Compound & Space group & System & Method & Remark & Surface energy [J/m²] & experiment \\
\hline
D022 VPt$_3$ & I4/mmm, tetragonal & (100) surface, 3.8 Å thick film & MEAM (force field) & - & 2.5 & - \\
HgSe & P3$_2$21, trigonal & (10$\bar{1}$0) surface, 8.7 Å thick film & PBEsol & doubtful: it includes the strain energy of another functional's geometry & 0.5 & - \\
ZrTiN2 & R-3m & (10-10) surface, 3.6 Å film & PBE & - & 2.5 & - \\
stishovite (SiO2) & P42/mnm & (110) surface, 11.8 Å film & BKS (force field) & - & 2.9 & SiO2 (phase not stated): mean surface energy = 0.2577 J/m² (powder, filler surface in air, sum of dispersion and polar components, gravimetric wetting measurement) \\